{"formula": "FeCoYSi2", "sg": "I-4m2", "xc": "r2SCAN", "ΔHf [eV atom⁻¹]": -0.67}
{"formula": "PtIr3Ba2", "sg": "R-3m", "xc": "r2SCAN", "DOS near EF (about ±0.4 eV) [states/eV per atom]": 0.764, "G_Hill [GPa]": 44.64, "VRH Young's modulus [GPa]": 120.8, "single-crystal elastic constant C11 [GPa]": 194.9, "single-crystal elastic constant C12 [GPa]": 133.1, "single-crystal elastic constant C13 [GPa]": 93.88}
{"formula": "PdCoSi2", "sg": "P2_1/m", "case": "superlattice with a 1 + 1 repeat", "xc": "r2SCAN", "ΔHf [eV atom⁻¹]": -0.47}
{"formula": "Ni4Mn2NbTa", "sg": "P4/mmm", "case": "superlattice with a 1 + 1 repeat", "xc": "PBEsol", "DOS near EF (about ±0.4 eV) [states/eV per atom]": 0.802, "spin polarisation of the electronic states near the Fermi level [%]": -17.23, "highest spin moment of any atom [Bohr magnetons]": 2.094}
{"formula": "B1 InAs", "xc": "r2SCAN", "theoretical density [g/cm^3]": 6.854, "average nearest-neighbour interatomic distance [angstrom]": 2.843, "cell parameter a [angstrom]": 5.686, "average distance between As and its 6 nearest neighbours [angstrom]": 2.843, "observed": "InAs (F-43m): density 5.67 g/cm³"}
{"formula": "1T-PdSe2", "sg": "P-3m1", "xc": "rVV10", "bulk modulus B0 [GPa]": 61}
{"formula": "ordered Ba0.5Sr0.5Pb2", "sg": "P2/m", "case": "superlattice with a 1 + 1 repeat", "xc": "PBEsol", "bulk modulus B0 [GPa]": 34}
{"formula": "GdKS2", "sg": "R-3m", "xc": "r2SCAN", "CBM effective mass [m_0]": 0.53}